First-principles data

Ar at the Σ3 (111)[1-10] symmetric tilt grain boundary in fcc Cu, one solute atom per 0.66 nm² | GGA-PBEsol (remark: the same calculation in r2SCAN missed its lab check) | solute segregation energy to the lowest-energy site from a substitutional site in bulk Cu (negative if bound): 0.04 eV